[DFT-PBEsol] CsRbGeCl4 [#107]: mean electron mass = 0.23 electron masses
[DFT (r2SCAN)] Ba4SiGeO4Se4 [#6]: mean electron mass = 0.50 electron masses
[DFT (r2SCAN)] In2PAs [#166]: mean electron mass = 0.06 electron masses
[DFT (r2SCAN)] lithium cadmium gallium sulfide LiCd2GaS4 [#121]: mean electron mass = 0.23 electron masses
[AM05] Cs2MoOBr5 [#107]: mean electron mass = 1.42 electron masses
[DFT (LDA)] Cd3MgSe2Te2 [#156]: mean electron mass = 0.08 electron masses
[DFT (r2SCAN)] yttrium indium nitride YInN2 [#141]: mean electron mass = 0.20 electron masses
[DFT (LDA)] Cs2ScInI4Br2 [#2] (remark: doubtful): mean electron mass = 2.20 electron masses
[DFT-PBEsol] Au4BrCl3 [Amm2]: mean electron mass = 0.22 electron masses
[SG4] CuGa3P2Te2 [#115] (remark: doubtful: the gap is so narrow that the bands may be inverted): mean electron mass = 0.11 electron masses
[DFT-PBEsol] sodium lanthanum ruthenium hydride NaLaRuH6 [#216]: mean electron mass = 0.69 electron masses
[DFT-PBEsol] barium calcium antimonide BaCa2Sb2 [#164]: mean electron mass = 0.50 electron masses
[DFT-PBEsol] ZnCd5S4Te2 [#1]: mean electron mass = 0.08 electron masses
[HSE06+D3(BJ)] PCl3 [#2]: mean electron mass = 0.93 electron masses
[DFT (LDA)] Ca3PIBr2 [P4/mmm]: mean electron mass = 0.35 electron masses
[HISS] Li3TaSe2Te2 [#35] (remark: doubtful): mean electron mass = 1.30 electron masses